Calculated properties

Within DFT-r2SCAN, Mg9CaSr2 (No. 166) is found to have an intensity reflection coefficient at 450 nm of 71 %, an intensity reflection coefficient at 550 nm of 69 %, an intensity reflection coefficient at 633 nm of 72 % and an intensity reflection coefficient at 650 nm of 73 %.
Within DFT-r2SCAN, La2CoPdN (P4/mmm) is found to have an intensity reflection coefficient at 450 nm of 47 %, an intensity reflection coefficient at 550 nm of 48 %, an intensity reflection coefficient at 633 nm of 50 % and an intensity reflection coefficient at 650 nm of 49 %.
Cu2Sc5Sb (No. 140) was studied in DFT-r2SCAN, where its intensity reflection coefficient at 450 nm equals 34 %, its intensity reflection coefficient at 550 nm equals 43 %, its intensity reflection coefficient at 633 nm equals 49 % and its intensity reflection coefficient at 650 nm equals 50 %.
Ni8MgSc3 (No. 160) was studied in DFT-r2SCAN, where its intensity reflection coefficient at 450 nm equals 54 %, its intensity reflection coefficient at 550 nm equals 58 %, its intensity reflection coefficient at 633 nm equals 66 % and its intensity reflection coefficient at 650 nm equals 67 %.
Within DFT-r2SCAN, TaNb15 (Cmmm) is found to have an intensity reflection coefficient at 450 nm of 57 %, an intensity reflection coefficient at 550 nm of 53 %, an intensity reflection coefficient at 633 nm of 53 % and an intensity reflection coefficient at 650 nm of 54 %.
Y4NiPd (C2/c) was studied in DFT-r2SCAN, where its intensity reflection coefficient at 450 nm equals 45 %, its intensity reflection coefficient at 550 nm equals 47 %, its intensity reflection coefficient at 633 nm equals 51 % and its intensity reflection coefficient at 650 nm equals 52 %.
Ga7Ni2Y2Ge (No. 107) was studied in DFT-r2SCAN, where its intensity reflection coefficient at 450 nm equals 56 %, its intensity reflection coefficient at 550 nm equals 60 %, its intensity reflection coefficient at 633 nm equals 59 % and its intensity reflection coefficient at 650 nm equals 58 %.
Sr2Ir3PdGe4 (P-4m2) was studied in DFT-r2SCAN, where its intensity reflection coefficient at 450 nm equals 47 %, its intensity reflection coefficient at 550 nm equals 53 %, its intensity reflection coefficient at 633 nm equals 63 % and its intensity reflection coefficient at 650 nm equals 65 %.